Computed values

Compound  Method  Remark  Result
a single Mo adatom on Rh(111) under 3% of biaxial tension  transition-state theory on RPBE with PBEsol's prefactor  not checked against measurements  rate per path of hopping in the easiest direction (25 °C) 85000 s⁻¹; rate per path of hopping in the easiest direction (100 °C) 2.9e+06 s⁻¹; rate per path of hopping in the easiest direction (250 °C) 1.6e+08 s⁻¹; rate per path of hopping in the easiest direction (400 °C) 1.5e+09 s⁻¹
a single Ir adatom on Cu(111) under 3% of biaxial tension  transition-state theory on PBEsol with r2SCAN+rVV10's prefactor  not checked against measurements; functionals disagree on its spin; only a scale, as the barrier is under 3 kT  rate per path of hopping in the easiest direction (100 °C) 1.1e+11 s⁻¹; rate per path of hopping in the easiest direction (250 °C) 2.4e+11 s⁻¹; rate per path of hopping in the easiest direction (400 °C) 3.7e+11 s⁻¹